Within M08-HX, KLi2As (R3m) (on the lattice of KLi2P) is found to have a calculated minimum direct band gap of 2.219 eV.
Within mTASK, ordered In0.5Ga0.5At3 (No. 5) is found to have a calculated minimum direct band gap of 1.746 eV.